zinc rhodium oxide in No. 227, temperature: 300 by DFT (PBEsol) => c-axis lattice thermal conductivity at 300 K (BTE, PBEsol) 45.16 W/(m·K)
KNiAsO$_4$ in No. 148 by r2SCAN+U => formation energy -1.68 eV atom⁻¹
AlMo2O6 in P42/mnm by HSE06 hybrid DFT => total magnetic moment per atom 0.00 Bohr magnetons per atom
CaLaC in No. 12 by r2SCAN meta-GGA => atomic volume 31.4 Å³ per atom
Na$_6$WP$_4$ in No. 186 by r2SCAN's bands fitted to HSE06's (with spin-orbit coupling) => bandgap of the input band structure (HSE06 with SOC) 1.80 eV
RbAgPS$_3$ in No. 2 by HSE06 hybrid DFT => calculated minimum direct band gap 3.36 eV, calculated band gap with SOC 3.24 eV
Ti$_2$GeO$_6$ in No. 136, temperature: 300 by Boltzmann equation in r2SCAN+U+rVV10 => directionally averaged lattice thermal conductivity κ$_{lat}$ at 300 K from r2SCAN+U with van der Waals corrections 9.9 W/(m·K), r2SCAN+U BTE phonon thermal conductivity κ$_{ph}$ in the direction of poorest heat conduction at 300 K 9.34 W/(m·K), lattice thermal conductivity anisotropy κ$_{max}$/κ$_{min}$ at 300 K (r2SCAN+U, BTE) 1.18, r2SCAN+U BTE mode-averaged phonon linewidth normalized by frequency at 300 K 3.02 %, coherence fraction κ$_C$/κ$_L$ at 300 K (r2SCAN+U, BTE) 9.39 %
Mg$_2$Ge$_3$O$_8$ in No. 186, temperature: 300 by Boltzmann equation in r2SCAN => average lattice thermal conductivity at 300 K from the Boltzmann transport equation with r2SCAN 13.47 W/(m·K), lattice thermal conductivity along the least conductive direction at 300 K (r2SCAN) 9.40 W/(m·K), lattice thermal conductivity anisotropy ratio κ$_{max}$/κ$_{min}$ at 300 K (BTE, r2SCAN) 1.65, average relative linewidth ⟨Γ/ω⟩ at 300 K from the r2SCAN phonon Boltzmann equation 1.32 %, off-diagonal share of the lattice thermal conductivity at 300 K from r2SCAN Boltzmann transport 4.06 %
ErNiRh$_2$B (111) surface in No. 123, spin polarisation off by r2SCAN meta-GGA => work function Φ 4.54 eV
BeCdSi2P4 in I-4 by r2SCANh => atomic volume 18.8 Å³ per atom
strontium zinc oxysulfide in No. 186 by Boltzmann equation in r2SCAN => off-diagonal share of the lattice thermal conductivity at 300 K from r2SCAN Boltzmann transport 1.34 %, lattice thermal conductivity anisotropy ratio κ$_{max}$/κ$_{min}$ at 300 K (BTE, r2SCAN) 1.19, lowest directional κ$_L$ at 300 K (r2SCAN, phonon BTE) 5.15 W/(m·K), average relative linewidth ⟨Γ/ω⟩ at 300 K from the r2SCAN phonon Boltzmann equation 1.90 %, avg. lattice thermal conductivity (LTC) at 300 K with the r2SCAN meta-GGA 5.82 W/(m·K)
Ca$_2$BN in No. 12 by HSE06+D3 (remark: without scattering by electrons; metallic, and in good metals electrons carry most of the heat; the lattice part leaves out scattering by electrons, so may be too high) => lattice thermal conductivity κ$_a$ at 300 K (Boltzmann transport, HSE06 hybrid functional) 4.25 W/(m·K), lattice thermal conductivity along the b axis at 300 K from the Boltzmann transport equation with HSE06 15.95 W/(m·K), c-axis κ$_l$ at T = 300 K obtained by solving the BTE at the HSE06 level 10.31 W/(m·K), κ$_L$ along the highest-κ$_L$ direction (BTE, HSE06, 300 K) 15.95 W/(m·K), mean lattice contribution to the thermal conductivity at 300 K with all elements monoisotopic (Boltzmann equation, HSE06) 11.71 W/(m·K)
TiCrC2 in R-3m by r2SCAN meta-GGA => atomic volume 9.4 Å³ per atom
KMgAsO4 in R-3 by r2SCAN meta-GGA => rigidity modulus 33 GPa, Young modulus 84 GPa
Ca$_3$FeSi$_2$O$_8$ in No. 26 by r2SCAN+U => atomic volume 12.9 Å³ per atom
Mg$_4$CdTe$_5$ (210) surface in No. 82 by r2SCAN+rVV10 => surface energy per unit area 0.45 J/m2